crystal  space group  method  G_Hill [GPa]  E_Hill [GPa]  VRH Poisson's ratio  longitudinal wave velocity of the polycrystalline aggregate [km s⁻¹]  aggregate shear-wave velocity V_S [km s⁻¹]  Θ_D (elastic) [K]
TaPt3Ni  C2/c  SevenNet-0 (machine-learned potential)  50.18  139.9  0.394  3.989  1.668  226.8